{"formula": "ScAl", "sg": "Pm-3m", "case": "Ti on Sc's site", "xc": "optB86b-vdW on r2SCAN geometries", "remark": "not checked against measurements", "solution energy (against bulk Ti and bulk Sc) [eV]": 0.61}
{"formula": "one extra W atom in carbon-doped silicon oxide (SiCOH) with a 1:3 methyl-to-Si ratio", "case": "charge state q = +1, electron chemical potential at midgap, average over the cells' most stable sites", "xc": "DD-PBE0 on r2SCAN geometries", "remark": "not checked against measurements; the glass is a bond-switching model; this method may prefer other sites", "solution energy (against a free W atom) [eV]": -1.99}
{"formula": "Au", "sg": "#225", "case": "substitutional Os dopant", "xc": "optB86b-vdW on r2SCAN geometries", "remark": "not checked against measurements; a moment differs between the k-meshes", "solution energy (against bulk Os) [eV]": 2.35}
{"formula": "an extra Ir atom in amorphous In2O3", "case": "charge -1, Fermi level at mid-gap, mean over cells' lowest sites", "xc": "HSE06 on r2SCAN geometries", "remark": "not checked against measurements; a learned potential made the glass; charge or spin leaves the guest in some cells; an electronic state is unsure", "solution energy (against a free Ir atom) [eV]": -3.43}
{"formula": "Ga atom inserted into amorphous LaAlO3", "case": "charge state 0, ground-state site in each structural model, averaged over models", "xc": "r2SCAN+rVV10 on r2SCAN geometries", "remark": "not checked against measurements; a learned potential made the glass; charge or spin leaves the guest in some cells", "solution energy (against bulk Ga) [eV]": 1.93, "solution energy (against a free Ga atom) [eV]": -1.10}
{"formula": "P atom inserted into amorphous Ta4N", "case": "inserted into the largest voids, then relaxed, average over sites", "xc": "RPBE on r2SCAN geometries", "remark": "not checked against measurements; a learned potential made the glass", "solution energy (against bulk P) [eV]": -2.20}
{"formula": "Mo2C", "sg": "#60", "case": "Au atom occupying a Mo lattice site, chemical potentials bounded by the elemental phases or spontaneous vacancy formation, competing compounds not considered", "xc": "optB86b-vdW on r2SCAN geometries", "remark": "not checked against measurements", "solution energy (Mo-rich, Au from bulk Au) [eV]": 2.89, "solution energy (C-rich, Au from bulk Au) [eV]": 2.61}
{"formula": "Nb atom inserted into amorphous Ru46W28N26", "case": "inserted into the largest voids, then relaxed, average over sites", "xc": "PBEsol on r2SCAN geometries", "remark": "not checked against measurements; a learned potential made the glass; the glass settled further at some sites; an estimate, as the glass settled further at some sites", "solution energy (against bulk Nb) [eV]": -0.87}
{"formula": "NbC", "sg": "#225", "case": "Ag atom occupying a C lattice site, chemical potentials bounded by the elemental phases or spontaneous vacancy formation, competing compounds not considered", "xc": "DFT (r2SCAN)", "remark": "not checked against measurements", "solution energy (Nb-rich, Ag from bulk Ag) [eV]": 4.79, "solution energy (C-rich, Ag from bulk Ag) [eV]": 4.85}
{"formula": "IrSi", "sg": "#62", "case": "Zn atom occupying a Si lattice site", "xc": "RPBE on r2SCAN geometries", "remark": "not checked against measurements", "solution energy (against bulk Zn and bulk Si) [eV]": 1.62}
{"formula": "RhSi", "sg": "#62", "case": "Au atom occupying a Rh lattice site", "xc": "PBEsol on r2SCAN geometries", "remark": "not checked against measurements", "solution energy (against bulk Au and bulk Rh) [eV]": 1.71}
{"formula": "MoP", "sg": "#187", "case": "Ta in an interstitial position", "xc": "optB86b-vdW on r2SCAN geometries", "remark": "not checked against measurements; it pushes an atom of Mo off its site", "solution energy (against bulk Ta) [eV]": 6.82}
{"formula": "WC", "sg": "P-6m2", "case": "interstitial F, most stable site, F next to 3 W and 6 C, F taken from HF with release of H2", "xc": "r2SCAN+rVV10 on rescaled r2SCAN geometries", "remark": "not checked against measurements", "solution energy (without zero-point energy) [eV]": 5.03, "solution energy (with zero-point energy from r2SCAN) [eV]": 5.04}
{"formula": "Ti2AlC", "sg": "#194", "case": "Ga atom occupying a Ti lattice site", "xc": "optB86b-vdW on r2SCAN geometries", "remark": "not checked against measurements", "solution energy (against bulk Ga and bulk Ti) [eV]": 2.95}
{"formula": "Nb atom inserted into amorphous Ir45Ta55", "case": "inserted into the largest voids, then relaxed, average over sites", "xc": "DFT (r2SCAN)", "remark": "not checked against measurements; a learned potential made the glass", "solution energy (against bulk Nb) [eV]": 0.48, "solution energy at the easiest hop's saddle (against bulk Nb) [eV]": 2.39}
{"formula": "TiSi", "sg": "#62", "case": "Sn in an interstitial position", "xc": "RPBE on r2SCAN geometries", "remark": "not checked against measurements; it pushes an atom of Si off its site", "solution energy (against bulk Sn) [eV]": 5.50}
{"formula": "Ti2N", "sg": "#136", "case": "Rh atom occupying a N lattice site", "xc": "RPBE on r2SCAN geometries", "remark": "not checked against measurements", "solution energy (against bulk Rh and N2) [eV]": 6.00}
{"formula": "Ta2AlC", "sg": "#194", "case": "Os in an interstitial position", "xc": "RPBE on r2SCAN geometries", "remark": "not checked against measurements", "solution energy (against bulk Os) [eV]": 1.69}
{"formula": "Mo2N", "sg": "#141", "case": "Hf atom occupying a Mo lattice site", "xc": "DFT (r2SCAN)", "remark": "not checked against measurements; the host's order may not be its lowest; the perfect host can distort, which makes this less sure; the ideal crystal is unstable in this method; may not be converged with the cell's size", "solution energy (against bulk Hf and bulk Mo) [eV]": -2.17}
{"formula": "Mo3Si", "sg": "Pm-3n", "case": "interstitial Ti", "xc": "DFT (r2SCAN)", "remark": "not checked against measurements; it pushes an atom of Mo off its site", "solution energy (against bulk Ti) [eV]": 6.65}
{"formula": "Ta atom inserted into amorphous Si3N4", "case": "charge state q = +4, electron chemical potential at midgap, average over the cells' most stable sites", "xc": "DFT (r2SCAN)", "remark": "not checked against measurements; a learned potential made the glass; the guest binds to a flaw of the glass in some cells", "solution energy (against bulk Ta) [eV]": 5.15, "solution energy (against a free Ta atom) [eV]": -2.77}
{"formula": "Ru2Al3", "sg": "I4/mmm", "case": "Sc on Ru's site", "xc": "RPBE on r2SCAN geometries", "remark": "not checked against measurements", "solution energy (against bulk Sc and bulk Ru) [eV]": 1.30}
{"formula": "IrO2", "sg": "#136", "case": "Ag in an interstitial position", "xc": "optB86b-vdW on r2SCAN geometries", "remark": "not checked against measurements", "solution energy (against bulk Ag) [eV]": 5.68}
{"formula": "RuSi", "sg": "Pm-3m", "case": "Pt on Si's site", "xc": "PBEsol on r2SCAN geometries", "remark": "not checked against measurements", "solution energy (against bulk Pt and bulk Si) [eV]": 2.45}